First-principles data

Calculations on Al(CH3CH(CH2)CH3)2 adsorbed on Al-terminated D023-ZrAl3(110) with rev-vdW-DF2 (remark: some starts fell apart, so it may be short-lived) yield a shortest Al_ads–Al_surf distance of 2.66 Å, a shortest Al-Zr distance (adsorbate Al, surface Zr) of 2.85 Å, a shortest C-Al distance (adsorbate C, surface Al) of 2.29 Å, a longest intra-adsorbate Al-C bond length of 2.18 Å and a maximum C-C bond length within the adsorbate of 1.54 Å.

Calculations on surface-bound Al(CH₃CH(CH₂)CH₃)F on the (100) facet of NiAl terminated by aluminum atoms with rev-vdW-DF2 yield a shortest Al_ads–Al_surf distance of 2.70 Å, a shortest F-Al distance (adsorbate F, surface Al) of 1.83 Å, an internal Al-C bond length of the adsorbate of 1.98 Å, a maximum C-C bond length within the adsorbate of 1.54 Å and an internal Al-F bond length of the adsorbate of 1.90 Å.